{"compound": "RhAl intermetallic", "space_group": "Pm3̄m, no. 221", "system": "bound P–vacancy pair, with the vacancy on the Rh site,, P coordinated by 8 Al and 6 Rh", "method": "DFT-r2SCAN", "remark": "not checked against measurements; the small cell strains the interstitial, raising its energy", "binding energy Eb between the vacancy and the P interstitial (zero-point vibrations omitted, positive if binding is favourable) [eV]": 4.01, "E_bind(P_i–vacancy) incl. ZPE (attraction positive) [eV]": 4.05}
{"compound": "inward hopping of P at the Si termination of C54-TiSi₂(111)", "system": "a < b < c, areal density 1.5 P nm⁻², inward hop from the lowest-energy on-surface site to the lowest-energy site no deeper than 2.15 Å", "method": "BEEF-vdW + harmonic transition-state theory on rescaled rev-vdW-DF2 geometries and vibrations", "remark": "not checked against measurements; the clean surface is partly reconstructed; the saddle leads to a state with a displaced host atom", "log₁₀ rate constant (s⁻¹) at 200 °C": -19.1, "log₁₀ rate constant (s⁻¹) at 300 °C": -13.6, "log₁₀ rate constant (s⁻¹) at 400 °C": -9.7}
{"compound": "substrate-free ZrO₂ film with a thickness of 6 cation layers, cut parallel to the (001) plane of the polar Pca21 crystal", "system": "polarization axis c, 1×2 in-plane supercell with 2 H⁺ bound to the negatively poled face and 2 OH⁻ to the positively poled face, 1 Ce replacing Zr per 53 Å² in the latter's outermost cation layer", "method": "PBEsol on r2SCAN+rVV10 geometries", "remark": "not checked against measurements; sensitive to the arrangement of H", "change in vacuum-level discontinuity on dopant incorporation (surface with positive polarization charge minus surface with negative polarization charge) [eV]": 0.01}
{"compound": "the aqueous cleavage of the Si-N bond of Si(NH2)3-N(SiH3)2 (a cluster model of silicon nitride) by H2O2 (keeping its O-O bond)", "system": "3 further explicit waters, etchant at 1 mol/L, an alternative to the lowest path found, associative path", "method": "PBE0-D3(BJ)/SMD//B3LYP-D4", "remark": "this method missed its lab check; ωB97M-V's Si-N barriers are far below those from measured etch rates", "largest free energy barrier at 25 °C measured from the reactants or any preceding minimum [kJ/mol]": 83.5}
{"compound": "an O vacancy near the interface of Al2O3 on In-terminated InP(001)", "system": "3.5 Å into the amorphous Al2O3 from interface 1, the upper cation-terminated (001) face of InP against Al2O3, at a site bonded to 3 Al", "method": "DFT-HSE06", "remark": "one site in one model; this method missed its lab check", "A_iso(27Al) of the atom with the highest spin population, q = +1 [MHz]": 194.9}
{"compound": "RuCp2 adsorbed on Ge(110), with one H on each top Ge atom", "system": "molecular adsorption, coverage 0.74 nm⁻²", "method": "r2SCAN+rVV10", "shortest nonbonded Ru···H distance between adsorbate Ru and surface H [angstrom]": 3.39}
{"compound": "wet hydrolysis step breaking the Si–C bond of SiF₃–CH₂Cl, a low-k film cluster model with or without prior plasma exposure", "system": "in neat water with 3 additional explicit waters, associative route", "method": "r2SCAN-D4/SMD//B3LYP-D4", "remark": "this method missed its lab check; in ωB97M-V/SMD it lies below a neighboring minimum, so is no barrier from that side", "Gibbs free energy change from the isolated reactants to the second transition state (hydrogen transfer) at 25 °C [kJ/mol]": 3.4}
{"compound": "α-quartz SiO₂", "system": "interstitial Li atom paired with a substitutional C impurity at the Si site (Liᵢ–C(Si)), charge 0, spin 1/2, about C1 symmetry, nucleus: Si with 4 O at 1.61 to 1.62 Å, 2.92 Å from the atom with the most spin", "method": "PBEsol on HSE06 geometries", "remark": "the isotropic part lacks core polarization", "Fermi-contact hyperfine coupling a for silicon-29 [MHz]": -16.5, "axial component b of the ²⁹Si hyperfine tensor (A∥ = a + 2b) [MHz]": -2.49}
{"compound": "gaseous IrCp(PH3)", "system": "name: (cyclopentadienyl)(phosphine)iridium", "method": "G0W0@ωB97X-D3(BJ)//ωB97X-D3(BJ)", "remark": "not checked against measurements", "negative of the energy of occupied level 1 relative to vacuum, counted from the highest, degenerate levels grouped [eV]": 6.5, "negative of the energy of occupied level 2 relative to vacuum, counted from the highest, degenerate levels grouped [eV]": 6.5, "negative of the energy of occupied level 3 relative to vacuum, counted from the highest, degenerate levels grouped [eV]": 7.2, "negative of the energy of occupied level 4 relative to vacuum, counted from the highest, degenerate levels grouped [eV]": 7.4, "negative of the energy of occupied level 5 relative to vacuum, counted from the highest, degenerate levels grouped [eV]": 8.0, "negative of the energy of occupied level 6 relative to vacuum, counted from the highest, degenerate levels grouped [eV]": 8.2}
{"compound": "an intermediate of the gas-phase ligand exchange AlF3 + Ga(CH3)3 → Al(CH3)F2 + Ga(CH3)2F", "system": "singlet, with both the old and the new bonds", "method": "PBE0-D3(BJ)//ωB97X-D3(BJ)", "remark": "not checked against measurements", "H − H(separated reactants) at 298 K [kJ/mol]": -118.5}
{"compound": "Mo(CH₂CHCH₂)₄ + Al(CH₃)₃ → Mo(CH₂CHCH₂)₃(CH₃) + Al(CH₂CHCH₂)(CH₃)₂ ligand-exchange transition state in the gas phase", "system": "on the S = 0 spin surface", "method": "ωB97X-D3(BJ)", "r(Al–C) for the bond being formed [angstrom]": 2.13, "Mayer bond index for the forming Al-C bond": 0.77}
{"compound": "MgZnO2 (Pmc21) with W on 6.25% of the Zn sites (1.3×10²¹ cm⁻³)", "system": "ordered alloy, periodic array of neutral dopants, at the undoped r2SCAN lattice, site symmetry 1, no spin-orbit coupling", "method": "LAK on r2SCAN geometries", "remark": "not checked against measurements; another form is close in energy, and other methods may prefer it", "change in VBM energy due to doping, with the host atom cores as reference [eV]": -0.058, "unfolded spectral weight of the valence band maximum [%]": 83, "proportion of the VBM wavefunction residing on W [%]": 0.1, "VB edge exchange splitting (minority spin minus majority spin) [eV]": 0.004}
{"compound": "gallium zinc oxide (amorphous, 1 Ga per 5 Zn)", "system": "Ga atom (with a share of the trapped electrons; neighbours O at 1.91, 1.98 and 1.99 Å; nearest metal Zn at 2.44 Å; 1.62 Å from the defect) at an O vacancy holding one H (charge -1; as H on metal; the missing O was bonded to 1 Ga and 3 Zn; nearest metals Ga at 1.6 Å, Zn at 1.8 Å, Zn at 2.1 Å, Zn at 2.7 Å and Ga at 3.2 Å)", "method": "DFT-r2SCAN", "remark": "not checked against measurements; a learned potential made the glass; metals trap two of the electrons, and in HSE06 such forms are almost never as stable as charge +1; without the cell's charged background, about 0.2 eV higher per unit of positive charge; with the core hole its sign may differ", "Ga 1s BE shift (initial state only) vs. mean Ga BE of the defect-free film [eV]": 0.01, "defect-induced initial-state shift in the Ga 1s binding energy of the same atom [eV]": -0.20}
{"compound": "the gas-phase protolysis Ir(CH2CHCHCH2)Cp + CH3OH → Ir(CH2CHCHCH2)(CH3O) + CpH", "method": "ωB97X-D3(BJ)", "molar activation entropy from infinitely separated reactants along the singlet reaction path at 1 bar and 298 K [J/(mol K)]": -158.2, "ZPE contribution to ΔH‡ relative to the separated reactants on the singlet surface [kJ/mol]": -10.7}
{"compound": "gas-phase formation of NbH₃F₂ and HF from NbH₂F₃ and H₂ by protonolysis", "method": "ωB97X-D3(BJ)", "d(Nb-F) for the reacting bond of reactant 1 [angstrom]": 1.86, "Nb-F Mayer BO (reacting bond, reactant 1)": 0.97, "net charge on the Nb atom in reactant 1 by Hirshfeld partitioning [e]": 0.95, "H–H distance of the second reactant's reacting bond [angstrom]": 0.76, "MBO(H–H) for the reacting bond in the second reactant": 1.00}
{"compound": "CH₃CH₂O adsorbed on Ru(0001) precovered with 1.9 chd per nm²", "system": "1.59 nm² cell, chd: 1,3-cyclohexadiene", "method": "rev-vdW-DF2", "remark": "this method missed its lab check on clean surfaces", "E_form (ref. CH₄(g), H₂O(g), H₂(g)) [eV]": 0.89}
{"compound": "free-standing 1T-HfSe₂ monolayer with As at the Se site", "method": "rev-vdW-DF2", "thermodynamically stable charge state with the Fermi level at mid-gap [e]": -1}
{"compound": "BN", "space_group": "F4̄3m, no. 216", "system": "interstitial H atom paired with a substitutional C impurity at the B site (Hᵢ–C(B)), charge +1, spin 1/2, about C3v symmetry, nucleus: B with 4 N at 1.53 to 1.57 Å, 3.0 Å from the atom with the most spin, mean of 3 alike", "method": "r2SCAN on HSE06 geometries", "remark": "in a test radical the isotropic part was over 25% off the all-electron value", "¹¹B Fermi contact term A_iso [MHz]": -7.04, "dipolar hyperfine coupling T of ¹¹B (A∥ = a_iso + 2T) [MHz]": 1.11}
{"compound": "trigonal YOF", "system": "substitutional Ag impurity at the Y site (Ag(Y))", "method": "r2SCAN with HSE06 band edges", "remark": "such peaks were too low in GaN", "PL peak position for radiative electron capture by the -1 charge state [eV]": 2.73}
{"compound": "monolayer CuLaP₂Se₆ in the CuInP₂S₆ structure", "system": "relaxed from a polar start, dipole up", "method": "r2SCAN+rVV10", "remark": "this method missed its lab check; another form is lower than the polar one", "mobile-cation height above the midplane [angstrom]": 1.247}
{"compound": "a-HfO₂ dosed with 0.8 HF per nm², starting from the bare surface", "system": "recoil ejection of HfF from the surface, single trajectory, 27.29 eV kick to the whole HfF group along the outward normal (5 Hf-O surface bonds, Hf 2.00 Å below the topmost atom), 1.19 nm² cell at 0 K, fragment taken as the kicked atoms with the ligands they carried, less any lost on the way", "method": "r2SCAN molecular dynamics", "remark": "a learned potential made the glass", "vertical rise of the escaping fragment at 10.3 fs [angstrom]": 0.53, "vertical rise of the escaping fragment at 20.8 fs [angstrom]": 1.04, "vertical rise of the escaping fragment at 31.3 fs [angstrom]": 1.51, "vertical rise of the escaping fragment at 44.8 fs [angstrom]": 2.06, "vertical rise of the escaping fragment at 58.3 fs [angstrom]": 2.53, "vertical rise of the escaping fragment at 73.3 fs [angstrom]": 3.01}
{"compound": "yttrium-doped Hf₀.₅Zr₀.₅O₂ in the polar Pca2_1 phase, Y on 12.5% of cation sites with compensating V_O on 3.12% of O sites", "system": "(111) film, +2% biaxial strain, Hf₁₄Zr₁₄Y₄O₆₂ SQS cell, homogeneous polarization switching via Pbcm with O crossing the cation planes", "method": "r2SCAN+rVV10", "remark": "the polar phase is strongly distorted", "mean anion displacement between the two polarization states, relative to the cations [angstrom]": 0.825, "effective charge of an anion over its travel [e]": -2.01}
{"compound": "Ta in fcc Rh: grain-boundary diffusion, Σ9 (221)[11̄0] symmetric tilt", "method": "DFT-PBEsol", "remark": "the same calculation in r2SCAN missed its lab check", "total activation energy for diffusion along [11̄0] [eV]": 2.73, "total activation energy for diffusion along [114̄] [eV]": 2.87, "minimum activation energy over directions, referenced to bulk diffusion [eV]": -1.32, "activation energy of the triple product sδD_gb minus that of bulk diffusion (easiest direction) [eV]": -1.54}
{"compound": "V_N–O pair near the Al₂O₃/GaN(0001) heterointerface", "system": "0.9 Å into the GaN from its (0001̄) nitrogen-face interface with Al₂O₃ (interface 2)", "method": "DFT-HSE06", "remark": "one site in one model; one charge is only metastable; this method missed its lab check", "Et − Ev (+1/-1), GaN [eV]": 3.95}